Simulation summary

| formula | system | functional | remark | result |
|---|---|---|---|---|
| clean W(110) surface | reaction MoOCl4 → MoOCl3* + Cl* at a full inhibitor layer of 3-hexyne (bound by hexyne → C6H9* + ½ H2; 3.4 per nm²), less one molecule per cell,, 1.48 nm² supercell, gas pressure 10 Pa | transition-state theory on optB88-vdW//r2SCAN+rVV10 | not checked against measurements; from a constrained structure, not a true saddle; its electronic state is in doubt; with estimated vibrations | log10 of the reverse rate constant in s⁻¹ (400 °C) 12.2 |
| bare Ru(0001) | reaction Ru(chd)(CO)3 → Ru(chd)(CO)2* + CO* (Ru(chd)(CO)3 = tricarbonyl(1,3-cyclohexadiene)ruthenium) at a full inhibitor layer of trimethoxy(propyl)silane (bound by Si(nPr)(OMe)3 → SiC6H15O3* + ½ H2; 1.9 per nm²), less one molecule per cell,, 1.57 nm² cell, gas at 10 Pa | transition-state theory on rev-vdW-DF2//r2SCAN+rVV10 | not checked against measurements; an unconfirmed saddle; with estimated vibrations | log10 of the reverse rate constant in s⁻¹ (250 °C) 8.3; log10 of the reaction probability per collision (250 °C) 0.0 |
| pristine (100) surface of TiN | reaction MoO2Br2 → MoO2Br* + Br* at a full inhibitor layer of acetylacetone (enol) (bound by Hacac → C5H7O2* + ½ H2; 3.4 per nm²), 1.78 nm² supercell, gas pressure 10 Pa | transition-state theory on r2SCAN+rVV10 | not checked against measurements; from a constrained structure, not a true saddle; its electronic state is in doubt; with estimated vibrations | log10 of the reverse rate constant in s⁻¹ (400 °C) 7.9 |